- [RhCl(PF₃)₂]2 + HCOOH thermal ALD of Rh on an Rh(111) substrate, doses: 10 Pa for 2 s then 100 Pa for 10 s, with 5 s purges: a mean-field microkinetic model on RPBE//rev-vdW-DF2 (worse than guessing on published processes) (remark: this model missed its lab check; no growth of Rh; that may be false, as this functional puts deposition too far uphill) net Rh deposition per ALD cycle at 200 °C 0.00 atoms/nm²